r2SCAN meta-GGA run on osmium monosilicide [Pm-3m], chlorine incorporated on the silicon sublattice (remark: not checked against measurements) finished: formation energy relative to that of Cl's most stable site (extreme Os-rich limit, where a native defect costs no energy) = 0.00 eV, formation energy relative to that of Cl's most stable site (extreme Si-rich limit, where a native defect costs no energy) = 1.66 eV, formation energy relative to that of Cl's most stable site (chemical potentials midway between their two extremes) = 0.07 eV
r2SCAN meta-GGA run on Ni5Al3 [Cmmm], off-center Cl on the Ni site, the 4h Ni site, with the a axis shorter than b (remark: not checked against measurements) finished: formation energy relative to that of Cl's most stable site (extreme Ni-rich limit, where a native defect costs no energy) = 0.78 eV, formation energy relative to that of Cl's most stable site (extreme Al-rich limit, where a native defect costs no energy) = 0.11 eV, formation energy relative to that of Cl's most stable site (chemical potentials midway between their two extremes) = 0.33 eV
RPBE run on Cu3Al [Pmmn], chlorine incorporated on the copper sublattice, the 2b Cu site, with the a axis shorter than b (remark: not checked against measurements) finished: formation energy relative to that of Cl's most stable site (extreme Cu-rich limit, where a native defect costs no energy) = 0.42 eV, formation energy relative to that of Cl's most stable site (extreme Al-rich limit, where a native defect costs no energy) = 0.00 eV, formation energy relative to that of Cl's most stable site (chemical potentials midway between their two extremes) = 0.10 eV
r2SCAN meta-GGA run on HfAl [Cmcm], off-center Cl on the Hf site (remark: not checked against measurements) finished: formation energy relative to that of Cl's most stable site (extreme Hf-rich limit, where a native defect costs no energy) = 2.83 eV, formation energy relative to that of Cl's most stable site (extreme Al-rich limit, where a native defect costs no energy) = 0.16 eV, formation energy relative to that of Cl's most stable site (chemical potentials midway between their two extremes) = 1.49 eV